Calculated properties

- C8H14N2O9 (space group P2_1, No. 4): r²SCAN+rVV10 N 2p orbital occupancy per atom 4.0, mean energy of the filled nitrogen 2p states measured from the valence band edge -6.21 eV
- Pt5MnSc4 (space group P4/mmm, No. 123): r2SCAN Sc 3d orbital occupancy per atom 1.8, band center ε_3d − EF of occupied Sc states -3.08 eV, Mn 3d orbital occupancy per atom 5.4, band center ε_3d − EF of occupied Mn states -3.36 eV, Pt 5d orbital occupancy per atom 9.0, band center ε_5d − EF of occupied Pt states -3.74 eV
- RuLiCl6 (space group C2/m, No. 12): r²SCAN+rVV10 Ru 4d orbital occupancy per atom 6.1, mean energy of the filled ruthenium 4d states measured from the valence band edge -3.80 eV, Cl 3p orbital occupancy per atom 5.3, mean energy of the filled chlorine 3p states measured from the valence band edge -1.91 eV
- Ru2LaSb2 (space group P4/nmm, No. 129): r2SCAN Sb 5s orbital occupancy per atom 1.4, band center ε_5s − EF of occupied Sb states -10.12 eV, Sb 5p orbital occupancy per atom 3.2, band center ε_5p − EF of occupied Sb states -3.80 eV
- AgHoS2 (space group P4_12_12, No. 92): r2SCAN Ag 4d orbital occupancy per atom 9.8, mean energy of the filled silver 4d states measured from the valence band edge -3.56 eV, Ho 5d orbital occupancy per atom 1.8, S 3p orbital occupancy per atom 4.8, mean energy of the filled sulfur 3p states measured from the valence band edge -3.06 eV
- Ga6Au3La2 (space group P-62m, No. 189): r2SCAN La 5d orbital occupancy per atom 2.1, band center ε_5d − EF of occupied La states -2.50 eV, La 4f orbital occupancy per atom 0.2, band center ε_4f − EF of occupied La states -1.78 eV, Au 5d orbital occupancy per atom 9.5, band center ε_5d − EF of occupied Au states -5.28 eV
- RuMn2CoN4 (space group P1, No. 1): r2SCAN Co 3d orbital occupancy per atom 7.4, band center ε_3d − EF of occupied Co states -2.78 eV, Mn 3d orbital occupancy per atom 5.3, band center ε_3d − EF of occupied Mn states -3.48 eV, Ru 4d orbital occupancy per atom 6.5, band center ε_4d − EF of occupied Ru states -3.70 eV
- NiThAs (space group I4_1md, No. 109): r2SCAN Th 6d orbital occupancy per atom 2.8, band center ε_6d − EF of occupied Th states -2.85 eV, Th 5f orbital occupancy per atom 0.6, band center ε_5f − EF of occupied Th states -2.01 eV, Ni 3d orbital occupancy per atom 8.9, band center ε_3d − EF of occupied Ni states -2.14 eV
- Ga8FeHo2 (space group P4/mmm, No. 123): r2SCAN Ga 4p orbital occupancy per atom 2.0, band center ε_4p − EF of occupied Ga states -3.55 eV
- AlZnLa (space group Ima2, No. 46): r2SCAN La 5d orbital occupancy per atom 2.5, band center ε_5d − EF of occupied La states -2.08 eV, La 4f orbital occupancy per atom 0.2, band center ε_4f − EF of occupied La states -1.40 eV, Zn 3d orbital occupancy per atom 9.9, band center ε_3d − EF of occupied Zn states -7.34 eV
- CuNi5Sb2 (space group I4/mmm, No. 139): r2SCAN Ni 3d orbital occupancy per atom 8.9, band center ε_3d − EF of occupied Ni states -2.00 eV, Cu 3d orbital occupancy per atom 9.7, band center ε_3d − EF of occupied Cu states -3.51 eV, Sb 5s orbital occupancy per atom 1.6, band center ε_5s − EF of occupied Sb states -10.98 eV
- LiZnPO4·H2O (space group Pna2_1, No. 33): r2SCAN Zn 3d orbital occupancy per atom 9.9, mean energy of the filled zinc 3d states measured from the valence band edge -3.84 eV, H 1s orbital occupancy per atom 0.3, mean energy of the filled hydrogen 1s states measured from the valence band edge -6.47 eV, P 3p orbital occupancy per atom 1.0, mean energy of the filled phosphorus 3p states measured from the valence band edge -4.97 eV
- Ga3Pb3SbSi2O14 (space group P321, No. 150): r2SCAN Pb 6s orbital occupancy per atom 1.9, mean energy of the filled lead 6s states measured from the valence band edge -5.15 eV, Pb 6p orbital occupancy per atom 0.8, mean energy of the filled lead 6p states measured from the valence band edge -3.05 eV, Ga 4s orbital occupancy per atom 0.5, mean energy of the filled gallium 4s states measured from the valence band edge -6.38 eV
- Cs2LiGaF6 (space group P-3m1): r2SCAN Cs 5p orbital occupancy per atom 5.9, mean energy of the filled cesium 5p states measured from the valence band edge -4.08 eV, Ga 4s orbital occupancy per atom 0.4, mean energy of the filled gallium 4s states measured from the valence band edge -4.33 eV, Ga 4p orbital occupancy per atom 0.6, mean energy of the filled gallium 4p states measured from the valence band edge -2.52 eV
- NaGdPd2F8 (space group I422): r2SCAN Gd 5d orbital occupancy per atom 0.9, mean energy of the filled gadolinium 5d states measured from the valence band edge -5.26 eV, Gd 4f orbital occupancy per atom 7.0, mean energy of the filled gadolinium 4f states measured from the valence band edge -3.53 eV, Pd 4d orbital occupancy per atom 8.4, mean energy of the filled palladium 4d states measured from the valence band edge -1.34 eV
- Na3FeO4 (space group P2/c): r²SCAN+U Fe 3d orbital occupancy per atom 5.6, mean energy of the filled iron 3d states measured from the valence band edge -4.99 eV, O 2p orbital occupancy per atom 5.0, mean energy of the filled oxygen 2p states measured from the valence band edge -1.83 eV